First-principles data

The point defect Y_Sr in double perovskite Sr2AlTaO6 in No. 225 (25% Y) was studied in PBEsol, where its calculated widest gap near the Fermi level equals 3.919 eV and its calculated gap between filled and empty levels equals 0.000 eV.
The point defect Sn_Te in 2H-WTe2 (1 in 16) was studied in TM, where its calculated widest gap near the Fermi level equals 0.356 eV and its calculated gap between filled and empty levels equals 0.000 eV. In experiments on WTe2 (1T', 6-layer polytype), the band gap is 0.06 eV (quantum spin Hall monolayer on bilayer graphene/6H-SiC, ARPES).
Sr2HFCl2 in No. 115 was studied in PBE0, where its calculated widest gap near the Fermi level equals 6.385 eV and its calculated gap between filled and empty levels equals 6.385 eV.
KSnF3 in No. 11 was studied in HSE06, where its calculated widest gap near the Fermi level equals 4.640 eV and its calculated gap between filled and empty levels equals 4.640 eV.
The point defect Ge_V in tetragonal scheelite BiVO4 (1 in 4) was studied in HSE06, where its calculated widest gap near the Fermi level equals 2.929 eV and its calculated gap between filled and empty levels equals 0.000 eV.
The point defect Br_Pt in pyrite-type PtN2 (1 in 8) was studied in PBEsol, where its calculated widest gap near the Fermi level equals 0.290 eV and its calculated gap between filled and empty levels equals 0.000 eV.
Within HSE06, AgCuHgSnS4 in No. 82 is found to have a calculated widest gap near the Fermi level of 0.746 eV and a calculated gap between filled and empty levels of 0.746 eV.
The point defect Ge_Al in AlSBr in No. 12 (1 in 12) was studied in HSE06+D3(BJ) (remark: doubtful), where its calculated widest gap near the Fermi level equals 1.488 eV.
The neutral point defect F_i in Cd4Zn4SSe7 in No. 156 (48-atom cell) was studied in PBEsol, where its calculated widest gap near the Fermi level equals 0.613 eV and its calculated gap between filled and empty levels equals 0.000 eV.
GaAl7P8 in No. 156 was studied in N12, where its calculated widest gap near the Fermi level equals 1.940 eV and its calculated gap between filled and empty levels equals 1.940 eV.
The neutral point defect Va_As in Ga3P2As in No. 186 (36-atom cell) was studied in M08-SO (remark: doubtful), where its calculated widest gap near the Fermi level equals 0.588 eV and its net spin moment of the cell equals 1 μB.
Within HSE06, MgAg2MnO4 in P2/m is found to have a calculated widest gap near the Fermi level of 1.370 eV, a calculated gap between filled and empty levels of 1.370 eV and a largest spin moment on one atom of 3.044 μB.
Rb2CaThSe4 in No. 10 was studied in HSE06, where its calculated widest gap near the Fermi level equals 2.781 eV and its calculated gap between filled and empty levels equals 2.781 eV.
Within PBEsol, Ca2AgBiSe4 in P2/m is found to have a calculated widest gap near the Fermi level of 0.629 eV and a calculated gap between filled and empty levels of 0.629 eV.
Pb3CdSn2Se6 in No. 1 was studied in r²SCAN+rVV10, where its calculated widest gap near the Fermi level equals 0.521 eV and its calculated gap between filled and empty levels equals 0.521 eV.
Fr2ZnF4 in No. 139 was studied in HSE06, where its calculated widest gap near the Fermi level equals 6.391 eV and its calculated gap between filled and empty levels equals 6.391 eV.